At the DFT (PBE) level, tetragonal GeSi₅ (No. 119) (remark: without LO-TO splitting) shows a highest Γ-point phonon frequency of 488 cm^-1. According to optB86b-vdW, rhombohedral La₂Au₄AgAl (No. 166) (remark: doubtful: it includes the strain energy of another functional's geometry) has an enthalpy of formation of -0.63 eV atom⁻¹.